First-principles data

r2SCAN+rVV10 gives RuCp2 adsorbed on bare β-Ga2O3(010) (coverage 0.73 per nm², intact) (remark: the surface is metastable, as it has a lower form) a minimum Ru-Ga distance between adsorbate Ru and surface Ga of 2.91 Å, a minimum C-Ga distance between adsorbate C and surface Ga of 2.36 Å, a maximum adsorption-induced Ru–C bond length change of 0.059 Å and a largest Δr(C–C) upon adsorption of 0.019 Å.